Simulation summary

[r2SCAN] Mg2RhSc (space group P4mm): ε1 at 633 nm = -4.0, imaginary part of the dielectric function at 633 nm = 14
[r2SCAN] B2Pt8Si (space group C2/m): number of electrons in occupied 5d states per Pt atom = 8.9, occupied Pt 5d band centre relative to EF = -3.72 eV, number of electrons in occupied 3p states per Si atom = 2.7, occupied Si 3p band centre relative to EF = -5.50 eV, number of electrons in occupied 2p states per B atom = 2.5, occupied B 2p band centre relative to EF = -5.67 eV